Computed values

crystal; case; theory; remark; result
otherwise hydrogen-saturated 2×1 silicon (001) surface; "band of the Si-H stretch of SiH bonded to three Si (2 modes per cell) at the reacting site after the step Cl* + H* → HCl(g) (with one atom from each of two neighbouring top atoms that aren't dimerised (SiH-Cl and SiH-H); each site atom also has an outer H), supercell cross-section 2.4 nm²"; r2SCAN+rVV10; the product may have lower forms; "intensity-weighted band centre (harmonic) 2153 cm-1; 0→1 transition wavenumber (Morse oscillator estimate) 2073 cm-1; ω_harm (D in place of H) 1549 cm-1"
(101)-oriented alpha-cristobalite SiO2 with 4.9 Q3 Si-OH surface sites per nm²; "band of the bend of OH bonded to Hf and Zr (the higher in wavenumber of 2 such; one mode per cell) at the reacting site after the step Hf-O-H* + ZrCl4 → Hf-O-ZrCl3* + HCl (earlier: HfCl4 binds at O-H and loses Cl as HCl, then H2O replaces the grafted group's Cl with OH, releasing HCl (three times)), supercell cross-section 1.6 nm²"; r2SCAN+rVV10; "such values missed their lab check in r2SCAN+rVV10; the product may have lower forms"; harmonic frequency ω 774 cm-1